Calculated properties

When the S–V antisite pair in V3S in P42/nbc, No. 133 (charge: 0) is calculated with r²SCAN, the antisite pair formation energy (nearby sites) is 3.38 eV.

We ran r²SCAN on O and S on each other's sites in NaHSO4 in P21/c (charge: 0) (remark: ends as another defect, in which an exchanged atom lies far from the site that it was given) and found that its antisite pair formation energy (nearby sites) is 7.74 eV.

When the S_Se + Se_S antisite pair in Sb4Se3S3 in P21/m, No. 11 (charge: 0) is calculated with r2SCAN+rVV10, the antisite pair formation energy (nearby sites) is 0.00 eV.

We ran r²SCAN on the Ca_Ge + Ge_Ca antisite pair in CaGeO3 perovskite in Pnma, No. 62 (charge: 0) and found that its antisite pair formation energy (nearby sites) is 4.35 eV.

When Te and V on each other's sites in α-VO(TeO3) in P21/c (charge: 0) is calculated with r2SCAN+U, the antisite pair formation energy (nearby sites) is 2.94 eV.

We ran r2SCAN+rVV10 on the P_S + S_P antisite pair in ZrP2S7 in Fddd, No. 70 (charge: 0) and found that its antisite pair formation energy (nearby sites) is 3.46 eV.

When Pb and Th on each other's sites in Th5Pb4 in P63/mcm (charge: 0) is calculated with r²SCAN, the antisite pair formation energy (nearby sites) is 2.48 eV.

We ran r²SCAN on the In–V antisite pair in InVO4-I (charge: 0) and found that its antisite pair formation energy (nearby sites) is 2.85 eV.

We ran r²SCAN on B and Nb on each other's sites in AlB2-type NbB2 in P6/mmm (charge: 0) and found that its antisite pair formation energy (nearby sites) is 8.97 eV.

When the Ge_Pd + Pd_Ge antisite pair in BaPdGe in P213, No. 198 (charge: 0) is calculated with r²SCAN, the antisite pair formation energy (nearby sites) is 1.55 eV.

When Ba and Sr on each other's sites in BaSr3O4 in Cmmm (charge: 0) is calculated with r²SCAN, the antisite pair formation energy (nearby sites) is -0.15 eV.

When Bi and Ru on each other's sites in Bi3Ru3O11 in Pn-3 (charge: 0) is calculated with r²SCAN, the antisite pair formation energy (nearby sites) is 3.20 eV.